Compound, Symmetry, Case, Functional, Remark, Formation enthalpy [eV]
cubic Ba2RuH6, "Fm-3m, No. 225", "neutral O interstitial defect, vs. pure elements, 36 atoms/cell", LAK, doubtful: it includes the strain energy of another functional's geometry, -3.1
rhombohedral ordered AlP0.25Sb0.75, "R3m, No. 160", "neutral vacancy on the Sb sublattice (site 3 of 3), vs. pure elements, 32 atoms/cell", r²SCAN+D4, doubtful: it includes the strain energy of another functional's geometry, 4.0
trigonal ordered MoS1.5Te0.5, "P-3m1, No. 164", "neutral vacancy on the Te sublattice, vs. pure elements, 36 atoms/cell", rev-vdW-DF2, -, 1.4
tetragonal Al8NP7, "P-4m2, No. 115", "neutral interstitial P, vs. pure elements, 64 atoms/cell", MACE-MPA-0+D3(BJ) (machine-learned potential), -, 2.5
monoclinic GaAl4B3P8, "Cm, No. 8", "neutral vacancy on the P sublattice (site 5 of 6), vs. pure elements, 32 atoms/cell", MS-B86bl, doubtful: it includes the strain energy of another functional's geometry, 2.2
hexagonal Ti4GeC2P, "P-6m2, No. 187", "neutral interstitial Ge, vs. pure elements, 32 atoms/cell", optB86b-vdW, doubtful: it includes the strain energy of another functional's geometry, 3.2
tetragonal Mn2AgAl3, "P4/mmm, No. 123", "neutral Ag on the Al site (next to 4 Ag, 4 Al and 4 Mn), vs. pure elements, 24 atoms/cell", hybrid DFT (HSE06), doubtful: it includes the strain energy of another functional's geometry, 0.5
tetragonal La2InSi2, "P4/mbm, No. 127", "neutral La on the In site, vs. pure elements, 30 atoms/cell", optB86b-vdW, doubtful: it includes the strain energy of another functional's geometry, 0.1
trigonal Y3NiSn5, "P31m, No. 157", "neutral vacancy on the Sn sublattice (10-fold site), vs. pure elements, 27 atoms/cell", DFT (r2SCAN), doubtful: a reported test of magnetic order or of stability may not show what is said of it, 0.5
tetragonal V3W2Al, "P4/mmm, No. 123", "neutral vanadium on the Al site, vs. pure elements, 24 atoms/cell", PET-MAD-S 1.6 (machine-learned potential), -, 0.2
Zr2CoNi9, P4/mmm, "neutral Co vacancy, 48-atom cell, from the pure elements", DFT (PBEsol), -, 1.1
tetragonal ordered Ge0.375Si0.625, "P-4m2, No. 115", "neutral vacancy on the Si sublattice (next to 2 Ge and 2 Si), 32-atom cell, Ge-rich growth conditions", DFT (LDA), doubtful: it includes the strain energy of another functional's geometry, 3.1
tetragonal Pt9Pd2Au, "P4/mmm, No. 123", "neutral vacancy on the Pt sublattice (site 2 of 4), vs. pure elements, 24 atoms/cell", DFT (PBEsol), doubtful, 1.1
Mo2SSeTe2, Pm, "neutral Te vacancy (site 1 of 2), 36-atom cell, from the pure elements", r²SCAN+rVV10, -, 2.5
Mo3Ru, Pm-3n, "neutral Ru vacancy, 32-atom cell, Ru-rich", PET-OMat-S (machine-learned potential), -, 2.6
rhombohedral ordered PbS0.25Se0.25Te0.5, "R-3m, No. 166", "neutral vacancy on the Pb sublattice (next to 3 Se and 3 Te), vs. pure elements, 32 atoms/cell", optB88-vdW, doubtful: it includes the strain energy of another functional's geometry, 2.3